Computed values

- tetragonal CuGaSnTe₄ in I4̄, in the CuAlSnTe₄ lattice: DFT-r2SCAN lowest optical phonon at the zone centre (negative if imaginary) 54.73 cm⁻¹
- monoclinic CsTlK₂I₄ in P2/m: DFT-PBEsol lowest optical phonon at the zone centre (negative if imaginary) 20.97 cm⁻¹, mean electronic relative permittivity 3.485, long-wavelength refractive index (mean over directions) 1.867
- monoclinic ordered HgBr₁.₅I₀.₅ in Cm, pressurized to 1 GPa: BEEF-vdW lowest optical phonon at the zone centre (negative if imaginary) 14.28 cm⁻¹
- orthorhombic Ti₂TaSn in Cmcm: DFT-r2SCAN lowest optical phonon at the zone centre (negative if imaginary) 98.17 cm⁻¹